Calculated properties

hexagonal InRbAsH (space group P63mc) was studied in DFT-PBEsol, where its volume equals 25.6 Å³ per atom.
Within TASK, monoclinic Bi4SnS7 (space group Cm) (uniaxial strain ε = -4.5% along [100]) is found to have a calculated smallest direct gap of 0.991 eV.